lead telluride (P63/mmc), -1.6% uniaxial strain along [11-20] | GFN1-xTB (tight binding) | energy relative to the unstrained structure 1.056 meV/atom | uniaxial stress (+ tensile, − compressive) -0.740 GPa
L21 SnCo2Mn, -3% biaxial strain in the (001) plane | PET-OMat-S (machine-learned potential) | energy relative to the unstrained structure 16.29 meV/atom | mean biaxial stress (tension positive) -6.037 GPa
B19 VPt (Pmma), +0.8% uniaxial strain along [010] | MACE-MPA-0 (machine-learned potential) | energy relative to the unstrained structure 0.993 meV/atom | uniaxial stress (+ tensile, − compressive) 2.731 GPa
ordered Ba0.5Ca0.5AgAs (P-3m1), +1% biaxial strain in the (11-20) plane | LDA+SOC | energy relative to the unstrained structure 1.615 meV/atom | mean biaxial stress (tension positive) 1.104 GPa
CsI2 (C2/m), +2% biaxial strain in the (100) plane, other dimensions held | PBEsol | energy relative to the unstrained structure 2.328 meV/atom | mean biaxial stress (tension positive) 0.333 GPa
perovskite AlTi3C, +2.4% biaxial strain in the (001) plane | PET-MAD-S 1.6 (machine-learned potential) | energy relative to the unstrained structure 14.30 meV/atom | mean biaxial stress (tension positive) 6.545 GPa
ordered CoPSe0.25S0.75 (R3), +2.4% biaxial strain in the (10-10) plane, other dimensions held | PBEsol | energy relative to the unstrained structure 18.66 meV/atom | mean biaxial stress (tension positive) 8.990 GPa
NaICl2 (C2/c), -1% biaxial strain in the (001) plane | r2SCAN | energy relative to the unstrained structure 0.405 meV/atom | mean biaxial stress (tension positive) -0.218 GPa